Calculated properties

[binary-encounter-Bethe (BEB) theory on G0W0 levels//ωB97X-D3(BJ)] gaseous Cu(OH), name: hydroxocopper (remark: not checked against measurements): total electron-impact ionization cross section Q_ion(70 eV) = 6.03 Å², total electron-impact ionization cross section Q_ion(100 eV) = 6.35 Å², total electron-impact ionization cross section Q_ion(200 eV) = 5.98 Å², total electron-impact ionization cross section Q_ion(500 eV) = 4.22 Å², total electron-impact ionization cross section Q_ion(1000 eV) = 2.79 Å²
[binary-encounter-Bethe (BEB) theory on G0W0 levels//ωB97X-D3(BJ)] gaseous BCpMe2, name: (cyclopentadienyl)dimethylborane (remark: not checked against measurements): total electron-impact ionization cross section Q_ion(70 eV) = 20.9 Å², total electron-impact ionization cross section Q_ion(100 eV) = 20.1 Å², total electron-impact ionization cross section Q_ion(200 eV) = 15.7 Å², total electron-impact ionization cross section Q_ion(500 eV) = 9.09 Å², total electron-impact ionization cross section Q_ion(1000 eV) = 5.48 Å²
[binary-encounter-Bethe (BEB) theory on G0W0 levels//ωB97X-D3(BJ)] gaseous ZnH(OiPr), name: hydrido(isopropoxo)zinc (remark: not checked against measurements): total electron-impact ionization cross section Q_ion(70 eV) = 13.6 Å², total electron-impact ionization cross section Q_ion(100 eV) = 13.6 Å², total electron-impact ionization cross section Q_ion(200 eV) = 11.4 Å², total electron-impact ionization cross section Q_ion(500 eV) = 7.18 Å², total electron-impact ionization cross section Q_ion(1000 eV) = 4.52 Å²
[binary-encounter-Bethe (BEB) theory on G0W0 levels//ωB97X-D3(BJ)] gaseous InMe2(SiH3), name: dimethyl(silyl)indium (remark: not checked against measurements): total electron-impact ionization cross section Q_ion(70 eV) = 16.1 Å², total electron-impact ionization cross section Q_ion(100 eV) = 15.4 Å², total electron-impact ionization cross section Q_ion(200 eV) = 12.0 Å², total electron-impact ionization cross section Q_ion(500 eV) = 7.00 Å², total electron-impact ionization cross section Q_ion(1000 eV) = 4.26 Å²